Computed values

formula; symmetry; method; result
Fe3Rh4Ir2; C2/m; DFT (r2SCAN); "plasma frequency 3.65 eV; rms Fermi velocity 2.73 ×10⁵ m/s; resistivity times mean free path 11.8 ×10⁻¹⁶ Ω m²; lowest plasma frequency 1.84 eV; highest plasma frequency 5.49 eV; resistivity times mean free path along best axis 5.92 ×10⁻¹⁶ Ω m²"
AlMgCaSr; F-43m, #216; DFT (r2SCAN); "plasma frequency 4.31 eV; rms Fermi velocity 6.29 ×10⁵ m/s; resistivity times mean free path 17.0 ×10⁻¹⁶ Ω m²"
Zn3Au4Ca2; Cmce, #64; DFT (r2SCAN); "plasma frequency 4.32 eV; rms Fermi velocity 6.54 ×10⁵ m/s; resistivity times mean free path 18.6 ×10⁻¹⁶ Ω m²; lowest plasma frequency 3.48 eV; highest plasma frequency 5.23 eV; resistivity times mean free path along best axis 13.2 ×10⁻¹⁶ Ω m²"
YAg2Al; Fm-3m; DFT (r2SCAN); "plasma frequency 5.01 eV; rms Fermi velocity 7.51 ×10⁵ m/s; resistivity times mean free path 15.3 ×10⁻¹⁶ Ω m²"
GaZr4N2; Cmcm, #63; DFT (r2SCAN); "plasma frequency 3.24 eV; rms Fermi velocity 4.38 ×10⁵ m/s; resistivity times mean free path 21.6 ×10⁻¹⁶ Ω m²; lowest plasma frequency 2.26 eV; highest plasma frequency 4.59 eV; resistivity times mean free path along best axis 11.3 ×10⁻¹⁶ Ω m²"
Zn2Co; Cmcm, #63; DFT (r2SCAN); "plasma frequency 2.81 eV; rms Fermi velocity 3.94 ×10⁵ m/s; resistivity times mean free path 27.3 ×10⁻¹⁶ Ω m²; lowest plasma frequency 2.14 eV; highest plasma frequency 3.37 eV; resistivity times mean free path along best axis 20.0 ×10⁻¹⁶ Ω m²"
Au4AgCa2Si3; P-4m2, #115; DFT (r2SCAN); "plasma frequency 5.10 eV; rms Fermi velocity 7.58 ×10⁵ m/s; resistivity times mean free path 15.1 ×10⁻¹⁶ Ω m²; lowest plasma frequency 4.74 eV; highest plasma frequency 5.27 eV; resistivity times mean free path along best axis 13.8 ×10⁻¹⁶ Ω m²"
Ag6ZrY; Pmm2, #25; DFT (r2SCAN); "plasma frequency 3.69 eV; rms Fermi velocity 4.35 ×10⁵ m/s; resistivity times mean free path 17.6 ×10⁻¹⁶ Ω m²; lowest plasma frequency 3.03 eV; highest plasma frequency 4.52 eV; resistivity times mean free path along best axis 12.3 ×10⁻¹⁶ Ω m²"
Mg4CaGe3; P4/mmm, #123; DFT (r2SCAN); "plasma frequency 2.02 eV; rms Fermi velocity 4.34 ×10⁵ m/s; resistivity times mean free path 55.7 ×10⁻¹⁶ Ω m²; lowest plasma frequency 1.77 eV; highest plasma frequency 2.13 eV; resistivity times mean free path along best axis 49.8 ×10⁻¹⁶ Ω m²"
TaZr4Sc3N8; R-3m, #166; DFT (r2SCAN); "plasma frequency 5.95 eV; rms Fermi velocity 7.60 ×10⁵ m/s; resistivity times mean free path 11.3 ×10⁻¹⁶ Ω m²; lowest plasma frequency 5.84 eV; highest plasma frequency 6.15 eV; resistivity times mean free path along best axis 10.5 ×10⁻¹⁶ Ω m²"
ZrHf2B6; P6/mmm, #191; DFT (r2SCAN); "plasma frequency 4.65 eV; rms Fermi velocity 9.80 ×10⁵ m/s; resistivity times mean free path 22.7 ×10⁻¹⁶ Ω m²; lowest plasma frequency 4.43 eV; highest plasma frequency 4.75 eV; resistivity times mean free path along best axis 21.7 ×10⁻¹⁶ Ω m²"
Sr3Ir2Ga9; Immm; DFT (r2SCAN); "plasma frequency 3.22 eV; rms Fermi velocity 5.09 ×10⁵ m/s; resistivity times mean free path 26.4 ×10⁻¹⁶ Ω m²; lowest plasma frequency 2.28 eV; highest plasma frequency 4.23 eV; resistivity times mean free path along best axis 15.8 ×10⁻¹⁶ Ω m²"